Simulation summary

low-density a-InGaZnO4 (ρ = 5.24 g/cm³), O atom (bonded to 2 In, 1 Ga and 1 Zn; 3.05 Å from the defect) at an O vacancy holding one H (charge -1; as H on metal; the missing O was bonded to 2 Ga and 1 Zn; nearest metals Ga at 1.4 Å, Ga at 1.4 Å, Zn at 1.9 Å, Ga at 3.8 Å and In at 3.8 Å) / HSE06 on r2SCAN geometries (remark: such values missed their lab check; a learned potential made the glass; metals trap two of the electrons, and in HSE06 such forms are almost never as stable as charge +1) / oxygen-17 quadrupolar coupling C_Q -2.77 MHz